Simulation summary

Compound	System	Functional	Remark	Result
a-InGaZnO (In:Ga:Zn = 3:1:1)	O atom (bonded to 3 In and 1 Zn; 2.72 Å from the defect) at an O vacancy holding one H (charge +1; as H on metal; the missing O was bonded to 3 In and 1 Ga; nearest metals Ga at 1.7 Å, In at 2.3 Å, In at 2.6 Å, In at 2.7 Å and In at 3.3 Å)	HSE06 on r²SCAN geometries	such values missed their lab check; a learned potential made the glass	¹⁷O quadrupolar coupling constant C_Q -3.80 MHz
amorphous In-Ga-Zn oxide (In:Ga:Zn = 1:2:1)	Ga atom (bonded to 5 O; 4.00 Å from the defect) at interstitial H (charge +1; as a hydroxyl; nearest metals Ga at 2.3 Å, Zn at 2.4 Å, Ga at 2.5 Å, Zn at 2.7 Å and Ga at 2.9 Å)	HSE06 on r²SCAN geometries	such values missed their lab check; a learned potential made the glass	C_Q (e²qQ/h) of ⁷¹Ga 13.1 MHz